Calculations on orthorhombic Cr2CO (Cmcm) with r2SCAN (remark: doubtful: the cells may be in different spin or electronic states, so their differences needn't come from the stated change) yield a mean atomic volume of 9.6 Å³/atom.